Crystal	Symmetry	Method	Calculated smallest direct band-gap energy Eg,dir [eV]
MgCo2(PO4)2F2	P-1	HSE06	2.44
Cs2WBr2Cl4	I4/mmm	HSE06	1.40